Simulation summary

We ran PBEsol on r²SCAN geometries on substitutional Sn on the Ni site in amorphous Ni₅₅W₄₅ (mean value over the sites sampled) (remark: not checked against measurements; a learned potential made the glass; some hops end in hardly any well; only 1 site gave a value; sites were chosen for an easy hop of the host's atom) and found that its migration energy for exchange with a neighbouring Ni vacancy is 1.48 eV.
When substitutional In on the Ni site in amorphous Ni₅₀Ta₅₀ (mean value over the sites sampled) is calculated with r2SCAN (remark: not checked against measurements; a learned potential made the glass; some hops end in hardly any well; only 1 site gave a value; sites were chosen for an easy hop of the host's atom), the migration energy for exchange with a neighbouring Ni vacancy is 2.96 eV.